{"compound": "Y7Rh3", "space_group": "P6_3mc, hexagonal", "system": "neutral vacant Y site (site 2 of 3), Y-rich limit, 40-atom supercell", "method": "SevenNet-0 (machine-learned potential)", "formation energy [eV]": 2.0}
{"compound": "germania(100) surface", "space_group": "Pnma, orthorhombic", "system": "slab thickness = 9.7 Å", "method": "DFT (LDA)", "ionization energy [eV]": 7.2}